Q: What does r²SCAN give for La₂Ni₃Si (space group Fmmm, #69) (remark: metallic, and in good metals electrons carry most of the heat)?
A: The ratio of bulk modulus to shear modulus is 4.57, the longitudinal sound velocity is 4.22 km s⁻¹, the S-wave velocity VS is 1.74 km s⁻¹, the average speed of sound is 1.97 km s⁻¹, the Debye temp. is 216 K and the lower limit of lattice thermal conductivity is 0.58 W/m·K.

Q: What does r2SCAN+rVV10 give for ThSe₂ (space group Pnma, #62)?
A: The ratio of bulk modulus to shear modulus is 2.67, the longitudinal sound velocity is 3.93 km s⁻¹, the S-wave velocity VS is 1.97 km s⁻¹, the average speed of sound is 2.21 km s⁻¹, the Debye temp. is 223 K and the lower limit of lattice thermal conductivity is 0.51 W/m·K.

Task: estimate the r²SCAN result for Nb2Ru3Pt3 (space group Pmmm) (remark: metallic, and in good metals electrons carry most of the heat).
Answer: ratio of bulk modulus to shear modulus 1.69, longitudinal sound velocity 5.89 km s⁻¹, S-wave velocity VS 3.39 km s⁻¹, average speed of sound 3.76 km s⁻¹, Debye temp. 455 K and lower limit of lattice thermal conductivity 1.2 W/m·K

Q: What does r²SCAN give for Mg2Rh5B2P (space group P4/mbm) (remark: metallic, and in good metals electrons carry most of the heat)?
A: The ratio of bulk modulus to shear modulus is 2.80, the longitudinal sound velocity is 6.14 km s⁻¹, the S-wave velocity VS is 3.02 km s⁻¹, the average speed of sound is 3.39 km s⁻¹, the Debye temp. is 437 K and the lower limit of lattice thermal conductivity is 1.3 W/m·K.

Task: estimate the r²SCAN result for Y₄Sn₂C (space group I4/mmm, #139) (remark: metallic, and in good metals electrons carry most of the heat).
Answer: ratio of bulk modulus to shear modulus 1.53, longitudinal sound velocity 4.96 km s⁻¹, S-wave velocity VS 2.93 km s⁻¹, average speed of sound 3.25 km s⁻¹, Debye temp. 326 K and lower limit of lattice thermal conductivity 0.68 W/m·K

Task: estimate the r²SCAN result for Hf₂Ni₄ZnAl (space group P3̄m1, #164) (remark: metallic, and in good metals electrons carry most of the heat).
Answer: ratio of bulk modulus to shear modulus 2.62, longitudinal sound velocity 5.01 km s⁻¹, S-wave velocity VS 2.52 km s⁻¹, average speed of sound 2.83 km s⁻¹, Debye temp. 349 K and lower limit of lattice thermal conductivity 0.96 W/m·K

Q: What does r²SCAN give for CuMg₂AlSe₄ (space group I4̄2m, #121)?
A: The ratio of bulk modulus to shear modulus is 2.65, the longitudinal sound velocity is 4.71 km s⁻¹, the S-wave velocity VS is 2.36 km s⁻¹, the average speed of sound is 2.65 km s⁻¹, the Debye temp. is 274 K and the lower limit of lattice thermal conductivity is 0.63 W/m·K.

Task: estimate the r²SCAN result for TiRh₂Ir (space group P4/mmm, #123) (remark: metallic, and in good metals electrons carry most of the heat).
Answer: ratio of bulk modulus to shear modulus 1.75, longitudinal sound velocity 6.06 km s⁻¹, S-wave velocity VS 3.45 km s⁻¹, average speed of sound 3.83 km s⁻¹, Debye temp. 473 K and lower limit of lattice thermal conductivity 1.2 W/m·K

Task: estimate the r²SCAN result for RbLi₇Si₂O₈ (space group C2/m, #12).
Answer: ratio of bulk modulus to shear modulus 1.66, longitudinal sound velocity 6.73 km s⁻¹, S-wave velocity VS 3.89 km s⁻¹, average speed of sound 4.32 km s⁻¹, Debye temp. 585 K and lower limit of lattice thermal conductivity 1.7 W/m·K

Q: What does r²SCAN give for NdAlO3 (space group R-3c)?
A: The ratio of bulk modulus to shear modulus is 1.62, the longitudinal sound velocity is 7.42 km s⁻¹, the S-wave velocity VS is 4.31 km s⁻¹, the average speed of sound is 4.79 km s⁻¹, the Debye temp. is 648 K and the lower limit of lattice thermal conductivity is 1.8 W/m·K.

Task: estimate the r²SCAN result for MgPd₃Au₂ (space group Cmmm, #65) (remark: metallic, and in good metals electrons carry most of the heat).
Answer: ratio of bulk modulus to shear modulus 3.23, longitudinal sound velocity 4.04 km s⁻¹, S-wave velocity VS 1.89 km s⁻¹, average speed of sound 2.13 km s⁻¹, Debye temp. 252 K and lower limit of lattice thermal conductivity 0.69 W/m·K

As measured, Sb2Se3 (Pnma) has a Debye temperature of 240 K (80 K).
Task: estimate the r2SCAN+rVV10 result for orthorhombic Sb₂Se₃ (space group Pnma, #62).
Answer: ratio of bulk modulus to shear modulus 1.89, longitudinal sound velocity 2.81 km s⁻¹, S-wave velocity VS 1.57 km s⁻¹, average speed of sound 1.74 km s⁻¹, Debye temp. 171 K and lower limit of lattice thermal conductivity 0.36 W/m·K